Simulation summary

- Hf2VS6, free-standing 2D crystal: DFT (PBEsol) (remark: doubtful) magnetic moment per atom 0.11 μB/atom
- CuAu-ordered GaAs0.5Sb0.5 (P-4m2, no. 115), +1% isotropic strain within the (001) plane: DFT (PBEsol) strain energy 1.378 meV atom⁻¹, mean biaxial stress (tension positive) 0.874 GPa